Computed values

With DFT-HSE06, we obtain for the (100) surface of Mg2Sn2GeO8 [C2/m] (10.0 Å film) an E_vac − E_CBM of 3.12 eV.
With PBEsol+D3(BJ), we obtain for InGaSSe [P3m1] an electron effective mass m* of 0.15 m0.
With rVV10, we obtain for NbVO₅ [Pmn2₁] a B0 of 121 GPa.
Calculations on a (112̄0) slab of CsCoF₃ [P6₃/mmc] (12.5 Å film) with r2SCAN+rVV10 yield a net magnetic moment μ of 0.60 μB per atom.
With DFT-PBEsol, we obtain for Ti₇Fe₄Co₂ [C2/m] a Co–neighbour distance averaged over the 12 closest atoms of 2.589 Å and a Fe–neighbour distance averaged over the 12 closest atoms of 2.591 Å.
With DFT-PBEsol, we obtain for a (100) slab of Hf₂NiZnN [P4/nmm] (6.8 Å film) a N(E) within ~0.2 eV of EF of 0.618 states/eV per atom.
Calculations on La2Ir3CuAl4 [C222] with OFR2 yield a N(E) within ~0.4 eV of EF of 0.687 states/eV per atom.
With DFT-HSE06, we obtain for Sn₂Ge₅ [P1̄] a N(E) within ~0.4 eV of EF of 0.032 states/eV per atom.
With mBEEF, we obtain for CaZnAsH [R3̄m] an electron effective mass m* of 0.46 m0.
With DFT-r2SCAN, we obtain for Zr₄PtCu [P2/m] a volume of 19.7 Å^3/atom.
Calculations on Sb4SeS2Te3 [Cm] with HSE06+D3(BJ) (remark: doubtful: it includes the strain energy of another functional's geometry) yield a Sb₄Se₃Te₃–Sb₄S₃Te₃ mixing energy (R3m endmembers as reference) of -1.656 meV/atom.
Experimentally, WO3 (P21/c) has a band gap of 2.7 eV. With DFT-HSE06, we obtain for monoclinic tungsten trioxide [P2₁/c] a calculated max. energy gap near EF of 3.078 eV and a calculated energy of the lowest unoccupied state relative to the highest occupied state of 3.078 eV.
With mBJ, we obtain for YMn3Al4O12 [Im-3] (remark: not the ground state) a max. atomic spin moment ms of 3.634 Bohr magnetons.
Calculations on the (110) surface of HfIr2Zn [Fm-3m] (8.8 Å film) with DFT-PBEsol yield an E_surf of 2.25 J/m^2.
With DFT-HSE06, we obtain for Al₆PAs₂Sb₃ [Cm] a formation energy of -0.44 eV atom⁻¹.
Calculations on a Pd-on-Cu substitution in SrYCuSe₃ [Cmcm] (16.7% Pd) with MS-PBEl yield a calculated max. energy gap near EF of 1.282 eV and a calculated energy of the lowest unoccupied state relative to the highest occupied state of 0.000 eV.
Calculations on the (001) surface of TiNb2Ge6 [C222] (6.8 Å film) with HISS yield a vacuum work function of 4.31 eV.
Calculations on the (110) surface of MnAu2Ga [Fm-3m] (4.5 Å film) with PBEsol+DMFT yield a highest long-lived on-site d-electron moment in the paramagnetic (PM) phase of 4.019 Bohr magnetons and a largest unscreened (instantaneous) d-shell local moment of 4.086 Bohr magnetons.
With DFT-HSE06, we obtain for an Au-on-Bi substitution (6-fold site) in pilsenite (Bi₄Te₃) (1 in 16) a substitution energy E_sub of 0.81 eV.
With DFT (LDA), we obtain for a two-dimensional structure of PtTeSe₄ [C2/m] (1 layer) an E_vac − E_CBM of 4.86 eV.
Calculations on a (010) slab of BaAg₂Te₂ [Pnma] (4.6 Å film) with DFT-HSE06 yield an E_vac − E_CBM of 2.75 eV.
Calculations on a Bi-on-Sb substitution (4-fold site) in La₂Ni₄GeSb₃ [P4̄m2] (1 in 12) with DFT-r2SCAN yield a unit-cell parameter a of 4.412 Å, a unit-cell edge length c of 10.03 Å, an average of the 4 shortest interatomic distances from the doping site of 2.559 Å and a change in cell volume per atom of 0.608 %.
With r2SCAN+SOC, we obtain for Nb₃GaC₂ [P6₃/mmc] a N(E) within ~0.4 eV of EF of 0.288 states/eV per atom.
Calculations on CaCu2Al [R-3m] with DFT-PBEsol (remark: without LO-TO splitting) yield a top zone-centre optical mode of 342 1/cm.